* Ir (111) bonded to Ca-terminated CaSnO$_{3}$ (010) (orthorhombic perovskite structure): r²SCAN+rVV10 (remark: this method failed a lab check: a work of adhesion's change between two substrates) work of separation W$_{sep}$ 1.19 J/m^2, metal–substrate work of adhesion W$_{a}$ (not exceeding 2σ_metal) 1.19 J/m^2, contact angle θ 126 degrees
* TiSi$_{2}$ (001) (Fddd)/β-Li$_{3}$Sb (111): r²SCAN+rVV10 shortest film–substrate distance 2.38 angstrom, interfacial dipole energy 1.37 eV
* rhombohedral NaRhO$_{2}$ (0001)/α-GaF$_{3}$ (01-12) heterojunction: r²SCAN+rVV10 with HSE06 band edges VBO (NaRhO$_{2}$ − GaF$_{3}$) 6.18 eV, CBO (NaRhO$_{2}$ − GaF$_{3}$) 1.67 eV
* Fm-3m Pt(100) on Pnma CaTiO3(010): r²SCAN+rVV10 with HSE06 band edges (remark: this method failed a lab check: a barrier's change between two metals on one substrate) Schottky barrier Φ$_{n}$ 1.16 eV, Schottky barrier Φ$_{p}$ 2.77 eV
* Cd (0001) bonded to Al$_{2}$O$_{3}$ (0001) (corundum structure): r²SCAN+rVV10 with HSE06 band edges Schottky barrier Φ$_{n}$ 4.72 eV
* t-HfO$_{2}$ (001)/monoclinic SrSiO$_{3}$ (11-1): r²SCAN+rVV10 work of separation W$_{sep}$ 0.942 J/m^2, shortest film–substrate distance 2.16 angstrom, interfacial dipole energy 1.08 eV
* β-Ga$_{2}$O$_{3}$/β-Al$_{0.75}$In$_{0.5}$Ga$_{0.75}$O$_{3}$ heterojunction (substrate: β-Ga$_{2}$O$_{3}$(−201)): a dielectric-dependent hybrid + spin-orbit coupling CBO (β-Al$_{0.75}$In$_{0.5}$Ga$_{0.75}$O$_{3}$ − β-Ga$_{2}$O$_{3}$) 0.180 eV, computed band gap E$_{g}$ of β-Ga$_{2}$O$_{3}$ 5.05 eV, computed band gap E$_{g}$ of β-Al$_{0.75}$In$_{0.5}$Ga$_{0.75}$O$_{3}$ 4.97 eV
* TiNb$_{3}$C$_{4}$ (space group Cmmm): DFT-r2SCAN compression modulus 300 GPa
* P6/mmm NbB2(0001) on Fm-3m SnF3(111), fit 2: r²SCAN+rVV10 shortest film–substrate distance 2.12 angstrom, interfacial dipole energy -0.445 eV
* WTeSe/WSTe heterobilayer: r²SCAN+rVV10 with HSE06 band edges CBO (WTeSe − WSTe) -0.879 eV
* P-3m1 Nd2O2Se(01-11) on Fd-3m Si(100): r²SCAN+rVV10 with HSE06 band edges (remark: 4f levels left out) VBO (Nd$_{2}$O$_{2}$Se − Si) -1.41 eV, CBO (Nd$_{2}$O$_{2}$Se − Si) 0.461 eV
* Amm2 BaTiO3(100) on P4mm PbTiO3(100): r²SCAN+rVV10 work of separation W$_{sep}$ 2.63 J/m^2, shortest film–substrate distance 1.99 angstrom, interfacial dipole energy -3.19 eV
* zircon GdVO$_{4}$ (110)/trigonal SrSb$_{2}$O$_{6}$ (11-20) heterojunction: r²SCAN+rVV10 with HSE06 band edges (remark: 4f levels left out) VBO (GdVO$_{4}$ − SrSb$_{2}$O$_{6}$) 0.00151 eV, CBO (GdVO$_{4}$ − SrSb$_{2}$O$_{6}$) -0.394 eV
* La$_{6}$Al$_{3}$S$_{14}$ (space group P3): DFT-r2SCAN first-step mass gain due to Al uptake 0.7 %
* orthorhombic SrSi$_{6}$N$_{8}$ (110)/hexagonal MoTe$_{2}$ (0001), lattice match 2: r²SCAN+rVV10 shortest film–substrate distance 2.68 angstrom
* tetragonal Sr$_{2}$ZnN$_{2}$ (001)/tetragonal InGaAs$_{2}$ (001) [zincblende (100)]: r²SCAN+rVV10 work of separation W$_{sep}$ 1.01 J/m^2, shortest film–substrate distance 1.84 angstrom, interfacial dipole energy -2.15 eV
* orthorhombic BiNbO$_{4}$ (010)/layered perovskite Ca$_{3}$Ti$_{2}$O$_{7}$ (110): r²SCAN+rVV10 work of separation W$_{sep}$ 0.856 J/m^2, shortest film–substrate distance 2.23 angstrom, interfacial dipole energy -0.831 eV
* cubic C (110)/cubic ScNiSb (110): r²SCAN+rVV10 shortest film–substrate distance 2.07 angstrom
* Pmc21 ScAlN2(100) [wurtzite (11-20)] on Pmn21 Cu3AsS4(110): r²SCAN+rVV10 work of separation W$_{sep}$ 1.23 J/m^2, shortest film–substrate distance 1.94 angstrom, interfacial dipole energy -0.221 eV
* cubic NiAl (110)/rhombohedral Al$_{2}$O$_{3}$ (01-12), lattice match 2: r²SCAN+rVV10 shortest film–substrate distance 1.87 angstrom, interfacial dipole energy 1.18 eV
* face-centered cubic Pt (111)/rhombohedral BaTiF$_{6}$ (11-20): r²SCAN+rVV10 (remark: this method failed a lab check: work of separation) work of separation W$_{sep}$ 0.427 J/m^2
* orthorhombic PtSi (101)/orthorhombic HfGeTe$_{4}$ (010): r²SCAN+rVV10 (remark: this method failed a lab check: work of separation) work of separation W$_{sep}$ 0.695 J/m^2
* ZrNiAl (space group P-62m), (11-21) surface, no spin: DFT-r2SCAN surface energy σ 1.98 J/m^2
* zinc-blende BN (110)/cubic CaTe (100) heterojunction: r²SCAN+rVV10 with HSE06 band edges VBO (BN − CaTe) -3.22 eV, CBO (BN − CaTe) 0.543 eV
* rhombohedral Ni$_{3}$S$_{2}$ (01-12)/zircon-type NbBO$_{4}$ (100) stack: r²SCAN+rVV10 with HSE06 band edges (remark: this method failed a lab check: a barrier's change between two metals on one substrate) Schottky barrier Φ$_{n}$ 0.638 eV, Schottky barrier Φ$_{p}$ 3.66 eV
* rhombohedral Pt$_{3}$Te$_{4}$ (0001)/B1 MgO (100) stack: r²SCAN+rVV10 with HSE06 band edges (remark: this method failed a lab check: a barrier's change between two metals on one substrate) Schottky barrier Φ$_{n}$ 4.67 eV, Schottky barrier Φ$_{p}$ 2.02 eV
* face-centered cubic Pd (100)/tetragonal LaCuOS (102): r²SCAN+rVV10 (remark: this method failed a lab check: work of separation) work of separation W$_{sep}$ 1.97 J/m^2
* Ir$_{3}$Cr/a-HfO$_{2}$ interface: DFT-r2SCAN (remark: a learned potential made the glass) work function of the separated electrode 4.82 eV, unrelaxed work of separation 2.36 J/m^2
* P63/mmc Zr(10-11) on Pnnm FeSe2(001): r²SCAN+rVV10 shortest film–substrate distance 2.42 angstrom, interfacial dipole energy -0.818 eV
* face-centered cubic Al (100)/matlockite-type CaHBr (001) stack: r²SCAN+rVV10 with HSE06 band edges (remark: this method failed a lab check: a barrier's change between two metals on one substrate) Schottky barrier Φ$_{n}$ 1.97 eV, Schottky barrier Φ$_{p}$ 3.18 eV
* Sb (0001) bonded to HfSiO$_{4}$ (101) (zircon structure): r²SCAN+rVV10 with HSE06 band edges Schottky barrier Φ$_{n}$ 4.40 eV
* P-3m1 HfS2(0001) on Fd-3m Si(110): r²SCAN+rVV10 work of separation W$_{sep}$ 0.371 J/m^2, shortest film–substrate distance 2.27 angstrom, interfacial dipole energy 0.491 eV